Simulation summary

Zn(NH3)2Se4 (space group P21), holes by r2SCAN with spin–orbit coupling (remark: The undoped crystal's own electrons and holes change the coefficient by 10 μV/K or more up to 10¹⁸ per cm³ at 900 K, and the second set's often at heavier doping and lower temperature too. Those values hang on the gap, and on giving electrons and holes the same relaxation time. r2SCAN usually makes a gap too narrow. HSE06 gives these bands a gap of 1.80 eV) => thermoelectric power (TEP) at 600 K with doping of 1e+18 per cubic centimetre 714 μV/K, thermoelectric power (TEP) at 600 K with doping of 1e+19 per cubic centimetre 516 μV/K, thermoelectric power (TEP) at 600 K with doping of 1e+20 per cubic centimetre 320 μV/K, thermoelectric power (TEP) at 600 K with doping of 1e+21 per cubic centimetre 135 μV/K
Ag2Mg2TeO6 (space group C2/m) by r2SCAN => highest polar longitudinal optical phonon frequency 736 cm^-1
K2Mn3V2O8(CO3) (space group P6_3/m), temperature: 600 K by r2SCAN+U => phonon thermal conductivity along the a axis 1.4 W/(m K), lattice thermal conductivity along [010] 1.4 W/(m K), lattice thermal conductivity κl in the c direction 1.5 W/(m K)
MgSeO3·2H2O (space group P2_1/c), temperature: 300 K by r2SCAN => 50% thermal conductivity accumulation frequency 60 cm^-1, 90% thermal conductivity accumulation frequency 134 cm^-1